First-principles data

Crystal & Symmetry & Case & Method & Remark & Result \\
\hline
MoTi$_{2}$S$_{4}$Se$_{2}$ & P-3m1 & on the lattice of MoSn2S4Se2 & r2SCAN+rVV10 & - & mean nearest-neighbor separation 2.492 Å; mean bond length between the Ti site and its 6 nearest neighbours 2.519 Å \\
W2TiS5Te & Cm & +1% biaxial strain in the (001) plane, other dimensions held & HSE06+D3 & - & mean nearest-neighbor separation 2.420 Å; min. Te–1NN distance 2.720 Å; maximum distance from Te to its first-shell neighbors 2.794 Å \\
Ga$_{4}$N$_{2}$PAs & Cm & +3.38% shear strain between [010] and [100] & r2SCAN & - & mean nearest-neighbor separation 2.075 Å; min. Ga–1NN distance 1.955 Å; maximum distance from Ga to its first-shell neighbors 2.388 Å \\
Nb6AlGaC2 & Amm2 & +3% biaxial strain in the (010) plane, other dimensions held & r2SCAN & - & mean nearest-neighbor separation 2.327 Å; min. Nb–1NN distance 2.215 Å; maximum distance from Nb to its first-shell neighbors 2.242 Å \\
Sr$_{4}$GeTeSe$_{4}$ & I4/m & on the lattice of Ca4GeTeSe4 & r2SCAN & - & mean nearest-neighbor separation 2.917 Å; mean bond length between the Sr site and its 6 nearest neighbours 3.014 Å \\
ordered Sn$_{0.25}$Ge$_{0.75}$Se$_{0.5}$Te$_{0.5}$ & Pm & +4.5% shear strain between [010] and [001] & rev-vdW-DF2 & - & mean nearest-neighbor separation 2.701 Å; min. Ge–1NN distance 2.574 Å; maximum distance from Ge to its first-shell neighbors 3.301 Å \\
Ca$_{2}$Al$_{2}$Te$_{5}$ & P-3m1 & +1.6% biaxial strain in the (0001) plane, other dimensions held & HSE06+D3 & - & mean nearest-neighbor separation 2.766 Å; min. Te–1NN distance 2.507 Å; maximum distance from Te to its first-shell neighbors 3.159 Å \\
ZrHfCrC & P-6m2 & on the lattice of ZrWCrC & PBEsol & - & mean nearest-neighbor separation 2.238 Å; mean bond length between the Hf site and its 12 nearest neighbours 2.937 Å \\
semseyite (Pb$_{9}$Sb$_{8}$S$_{21}$) & - & +3.38% shear strain between [100] and [010] & HSE06 & - & mean nearest-neighbor separation 2.536 Å; min. S–1NN distance 2.394 Å; maximum distance from S to its first-shell neighbors 3.309 Å \\
La$_{2}$Au$_{3}$Al$_{4}$Ge & P-4m2 & -3% uniaxial strain along [100], other dimensions held & r2SCAN & - & mean nearest-neighbor separation 2.687 Å; min. Au–1NN distance 2.480 Å; maximum distance from Au to its first-shell neighbors 2.599 Å \\
Cr$_{7}$Pb & I4/mmm & on the lattice of Cr7Ga & PBEsol & doubtful & mean nearest-neighbor separation 2.427 Å; mean bond length between the Pb site and its 14 nearest neighbours 2.689 Å \\
Sc$_{6}$LuGaO & F-43m & on the lattice of Y6LuGaO & r2SCAN & - & mean nearest-neighbor separation 2.568 Å; mean distance between the Sc site and its first-shell neighbors 2.310 Å \\
Mn$_{2}$Ni$_{4}$PtPd & Pmmm & +2.25% biaxial strain in the (001) plane, other dimensions held & r2SCAN & - & mean nearest-neighbor separation 2.632 Å; min. Pd–1NN distance 2.634 Å; maximum distance from Pd to its first-shell neighbors 2.664 Å \\
TiSe$_{3}$ & Cmcm & +2.4% biaxial strain in the (010) plane, other dimensions held & r2SCAN+D3(BJ) & - & mean nearest-neighbor separation 2.460 Å; min. Se–1NN distance 2.317 Å; maximum distance from Se to its first-shell neighbors 3.120 Å \\
Ti2Mo5Co & Pmmm & +3% uniaxial strain along [100], other dimensions held & PBEsol & - & mean nearest-neighbor separation 2.643 Å; min. Co–1NN distance 2.616 Å; maximum distance from Co to its first-shell neighbors 3.205 Å \\
monoclinic AgCNS & - & +2.25% shear strain between [100] and [010] & r2SCAN & - & mean nearest-neighbor separation 1.525 Å; min. Ag–1NN distance 2.116 Å; maximum distance from Ag to its first-shell neighbors 2.129 Å \\
CoIn$_{4}$Ni$_{8}$ & C2/m & on the lattice of CoPd4Ni8 & PBEsol & - & mean nearest-neighbor separation 2.488 Å; mean bond length between the In site and its 12 nearest neighbours 2.572 Å \\
Sr$_{2}$AuHg$_{3}$ & Imm2 & on the lattice of Sr2AuZn3 & r2SCAN & - & mean nearest-neighbor separation 2.838 Å; mean bond length between the Hg site and its 3 nearest neighbours 2.612 Å \\
ZrSe3 & P21/m & +3% biaxial strain in the (001) plane, other dimensions held & r2SCAN+D3(BJ) & - & mean nearest-neighbor separation 2.546 Å; min. Zr–1NN distance 2.749 Å; maximum distance from Zr to its first-shell neighbors 2.953 Å \\
ordered In$_{0.8}$Al$_{0.2}$As & Cm & +1.5% biaxial strain in the (100) plane, other dimensions held & HSE06 & - & mean nearest-neighbor separation 2.590 Å; min. In–1NN distance 2.645 Å; maximum distance from In to its first-shell neighbors 2.682 Å \\
Cu$_{7}$PtAu & Imm2 & +2.4% biaxial strain in the (100) plane, other dimensions held & r2SCAN & - & mean nearest-neighbor separation 2.579 Å; min. Au–1NN distance 2.687 Å; maximum distance from Au to its first-shell neighbors 2.734 Å \\
Pb$_{2}$Si$_{2}$CGe$_{3}$ & Cmm2 & on the lattice of Sn2Si2CGe3 & r2SCAN & - & mean nearest-neighbor separation 2.214 Å; mean bond length between the Pb site and its 4 nearest neighbours 2.568 Å \\
Rh$_{4}$Pt & R-3m & on the lattice of Rh4Ni & PBEsol & - & mean nearest-neighbor separation 2.602 Å; mean bond length between the Pt site and its 12 nearest neighbours 2.660 Å \\
Ti$_{3}$Zr$_{3}$VBi$_{2}$ & P-62m & on the lattice of Hf3Zr3VBi2 & r2SCAN & - & mean nearest-neighbor separation 2.825 Å; mean bond length between the Ti site and its 2 nearest neighbours 2.588 Å \\